First-principles data

Formula  Symmetry  Case  Functional  Vacuum work function [eV]
Ti4Nb3(110) slab  I4/mmm, No. 139  9.2 Å film  r2SCAN+D3(BJ)  4.6
Zr3RuZn2  P-3m1  (10-10) surface, 15.9 Å film  LDA  3.9